Computed values

At the ωB97M-V//r²SCAN+rVV10 level, an inhibitor layer of phenylphosphonic acid (bound by PhPO3H2 + OH* → PC6H6O3* + H2O) on amorphous SiO2 film surface with an areal OH density of 4.1/nm² (surface cell area 1.45 nm²) (remark: r2SCAN+rVV10 missed its lab check on layers' densities and losses; one patch of a glass that a learned potential made; the slab has a lower form) shows a saturation coverage, until sites run out or further molecules gain over 0.8 eV less than the first of 3.4 molecules per nm². According to r²SCAN, C on O's site in HfO2 (Pca21) (on the 4a site with 4 Hf + 3 O neighbours at a mean 2.33 Å) has a number of unpaired electrons in the +6 charge state of 0.0, a number of unpaired electrons in the +4 charge state of 0.0, a number of unpaired electrons in the +3 charge state of 1, a number of unpaired electrons in the +2 charge state of 0.0, a number of unpaired electrons in the +1 charge state of 1 and a number of unpaired electrons in the 0 charge state of 0.0. At the B3LYP-D4/C-PCM level, the intermediate in the aqueous cleavage of the Si-O bond of Si(OH)2-O in the ring Si(OH)2O(Si(OH)2O) (a cluster model of strained SiO2) by HF2⁻ (3 further explicit waters, etchant at 1 mol/L, associative path; at this point: adduct) shows a length of the Si–O bond to the leaving group of 1.861 angstrom, a new Si–F bond length of 1.691 angstrom and a new bond–leaving group bond angle of 174 deg. At the HSE level, Ni on Ge's site in α-GeTe (R3m) (remark: a charge may not be stable; a further charge may be stable; this method missed its lab check) shows a maximum stable charge state, q_max of 0.00 e and a q_min (lowest stable charge state) of -2 e. According to r²SCAN+rVV10 on rev-vdW-DF2 geometries, an ordered monolayer of the phosphonic acid C10H6F17O3P (R-PO(OH)2 → RPO3* + H2, R = 1H,1H,2H,2H-perfluorodecyl) on pristine TiN(100) (coverage 3.74 molecules nm⁻², 2 per surface cell) (remark: this kind of calculation missed its lab check; such changes were mostly too negative) has a coating-induced work function change of 2.95 eV. According to transition-state theory on rev-vdW-DF2//r²SCAN+rVV10, the reaction Ru(chd)(CO)3 → Ru(chd)(CO)2* + CO (Ru(chd)(CO)3 = tricarbonyl(1,3-cyclohexadiene)ruthenium) on Si(100)-(2×1) with two H per dimer, one on each dimer atom (cell footprint 1.18 nm², gas pressure set to 10 Pa) (remark: this method missed its lab check on sticking probabilities) has a log10 of the net rate per site in s⁻¹ at 150 °C, ignoring competing reactions of -12.8, a log10 of the net rate per site in s⁻¹ at 250 °C, ignoring competing reactions of -10.4, a log10 of the net rate per site in s⁻¹ at 350 °C, ignoring competing reactions of -8.7 and a log10 of the net rate per site in s⁻¹ at 450 °C, ignoring competing reactions of -7.5. According to PBE0-D3(BJ)//ωB97X-D3(BJ), the gas-phase dissociative ionization e⁻ + YMe3 → YMe2⁺ + CH3 + 2 e⁻ (remark: not checked against measurements) has a thermodynamic threshold (T = 0 K) of 8.42 eV. According to r²SCAN (VASP), Sc on Si's site at the intrinsic stacking fault on (111) in SiC (F-43m) (charge -1, relative to its site in the bulk on the polar fault's lower-energy side) (remark: not checked against measurements; uncertain by about 0.01 eV from the potential step across the fault) has an E_seg (hexagonal stacking, 0.3 Å from the fault midplane toward the cation face) of -0.153 eV, a site energy at 2.2 Å from the fault center toward the anion face (hexagonal stacking) of -0.014 eV, a site energy at 2.8 Å from the fault center toward the cation face (cubic stacking) of -0.040 eV, a relative energy of the site in a cubic-stacked layer 4.7 Å from the fault centre towards the anion-terminated face of -0.018 eV and a relative energy of the site in a cubic-stacked layer 12.3 Å from the fault centre towards the anion-terminated face of -0.001 eV.